Simulation summary

We ran r²SCAN on a Pt substitutional on Ni (Pt_Ni) (next to 10 Cu and 2 Ni) in monoclinic intermetallic Ni5Cu7 in C2/m, monoclinic (1 in 15) and found that its electronic density of states near the Fermi level (within about 0.4 eV) is 0.801 states/eV per atom, its DOS spin polarization near E_F is -45.06 % and its highest spin moment of any atom is 0.469 μ_B.